{"compound": "aminated monoclinic HfO2(001) with surface densities of 3.8 bridging NH2/nm² and 3.8 bridging OH/nm²", "system": "band of the rock of CH3 bonded to Si (the highest in wavenumber of 3 such; 3 modes per cell) at the reacting site after the step N-H* + SiMe3(NMe2) → N-SiMe3* + HNMe2, supercell cross-section 1.1 nm²", "method": "rev-vdW-DF2", "remark": "not checked against measurements; the product may have lower forms", "infrared intensity (per cell, field normal to the surface) [km/mol]": 130}
{"compound": "α-cristobalite SiO2(101) with 4.9 single silanols per nm²", "system": "band of the torsion of OH bonded to Si (one mode per cell) at the reacting site after the step O-HfCl3* + MeNH2 → O-HfCl2(NHMe)* + HCl (earlier: HfCl4 binds at O-H and loses Cl as HCl), 1.6 nm² cell", "method": "GGA-PBEsol", "remark": "not checked against measurements; another conformer than in r2SCAN+rVV10; the product may have lower forms", "infrared intensity (per cell, field normal to the surface) [km/mol]": 1.0}
{"compound": "amorphous Si3N4 with surface NH2 (4.3 nm⁻²) and NH (4.3 nm⁻²)", "system": "band of the antisymmetric N-H stretch of weakly hydrogen-bonded NH2 bonded to Si (mixed with the symmetric N-H stretch of hydrogen-bonded NH2 bonded to Si; one mode per cell) at the reacting site before the step N-H* + HfCl4 → N-HfCl3* + HCl, supercell cross-section 1.2 nm²", "method": "rev-vdW-DF2", "remark": "not checked against measurements; one small patch, and a learned potential made the glass", "infrared intensity (per cell, field normal to the surface) [km/mol]": 2.5}
{"compound": "silicon (100)-(2×1) surface with one NH2 group and one hydrogen atom per dimer and the groups lined up on one side of the row", "system": "band of the symmetric N-H stretch of NH2 bonded to Si (2 modes per cell) at the reacting site before the step N-H* + Hf(NEtMe)4 → N-Hf(NEtMe)3* + HNEtMe, supercell cross-section 1.2 nm²", "method": "GGA-PBEsol", "remark": "not checked against measurements", "infrared intensity (per cell, field normal to the surface) [km/mol]": 7.4}
{"compound": "Ir(111) surface with a (2×2) overlayer of O in fcc hollows at 0.25 ML coverage", "system": "band of the skeletal bend at C bonded to three C and Ru (the 2nd highest in wavenumber of 4 such; one mode per cell) at the reacting site after the step Ru(EtCp)2 → C14H17Ru* + H* (Ru(EtCp)2 dissociates at a C-H bond of an ethyl's CH3), supercell cross-section 1.0 nm²", "method": "r2SCAN+rVV10", "remark": "not checked against measurements; the product may have lower forms", "infrared intensity (per cell, field normal to the surface) [km/mol]": 0.0}
{"compound": "pristine Mo(110) slab", "system": "band of the bend of CH bonded to two C, Mo and Pt (mixed with the rock of CH3 bonded to C; bend of CH bonded to two C and three Mo; one mode per cell) at the reacting site after the step Pt(MeCp)Me3 → Pt(MeCp)Me2* + Me*, supercell cross-section 1.1 nm²", "method": "rev-vdW-DF2", "remark": "not checked against measurements; other bonds also changed, which the equation doesn't show; the product may have lower forms", "infrared intensity (per cell, field normal to the surface) [km/mol]": 2.6}
{"compound": "Ru(0001) covered by a quarter monolayer of hcp-hollow O in a (2×2) structure", "system": "band of the antisymmetric deformation of CH3 bonded to Al (2 modes per cell) at the reacting site after the step AlMe3 → AlMe2* + Me*, supercell cross-section 1.0 nm²", "method": "r2SCAN+rVV10", "remark": "not checked against measurements; the product may have lower forms", "infrared intensity (per cell, field normal to the surface) [km/mol]": 0.2}
{"compound": "otherwise H-saturated Ge(110) surface", "system": "band of the rock of BH2 bonded to two Ge (mixed with the twist of BH2 bonded to two Ge; one mode per cell) at the reacting site after the step B2H6(g) → BH3* + BH3(g) (at two bonded surface atoms (bare Ge and bare Ge)), supercell cross-section 1.4 nm²", "method": "r2SCAN+rVV10", "remark": "not checked against measurements; the product may have lower forms", "infrared intensity (per cell, field normal to the surface) [km/mol]": 0.2}
{"compound": "hydroxylated α-Al2O3(0001), with 15.3 bridging OH per nm²", "system": "band of the O-H stretch of weakly hydrogen-bonded OH bonded to two Al (the highest in wavenumber of 3 such; 2 modes per cell) at the reacting site after the step Ru(dmbd)(CO)3 → Ru(dmbd)(CO)2* + CO (dmbd = 2,3-dimethylbutadiene), 1.4 nm² cell", "method": "rev-vdW-DF2", "remark": "not checked against measurements; the product may have lower forms", "infrared intensity (per cell, field normal to the surface) [km/mol]": 55}
{"compound": "OH/H-terminated AlN(10-10) (one OH on each surface Al, one H on each surface N)", "system": "band of the symmetric C-H stretch of CH3 bonded to Si (3 modes per cell) at the reacting site after the step O-H* + SiMe3(NMe2) → O-SiMe3* + HNMe2, supercell cross-section 0.9 nm²", "method": "GGA-PBEsol", "remark": "not checked against measurements; the product may have lower forms", "infrared intensity (per cell, field normal to the surface) [km/mol]": 2.3}
{"compound": "amorphous InGaZnO4 with 6.9 OH/nm²", "system": "band of the O-H stretch of weakly hydrogen-bonded OH bonded to Ga (one mode per cell) at the reacting site before the step O-SiH2(NHtBu)* + H2O → O-SiH2(OH)* + tBuNH2 (earlier: SiH2(NHtBu)2 binds at O-H and loses NHtBu as tBuNH2), supercell cross-section 1.2 nm²", "method": "rev-vdW-DF2", "remark": "not checked against measurements; one small patch, and a learned potential made the glass", "infrared intensity (per cell, field normal to the surface) [km/mol]": 17}
{"compound": "NH2/H-terminated GaN(10-10) (one NH2 on each surface Ga, one H on each surface N)", "system": "band of the Ga-N stretch of NH2 bonded to Ga (one mode per cell) at the reacting site after the step N-H* + SiMe3(NMe2) → N-SiMe3* + HNMe2, supercell cross-section 1.0 nm²", "method": "GGA-PBEsol", "remark": "not checked against measurements; another conformer than in r2SCAN+rVV10; the product may have lower forms; rough, from few k-points", "infrared intensity (per cell, summed over both in-plane directions) [km/mol]": 49}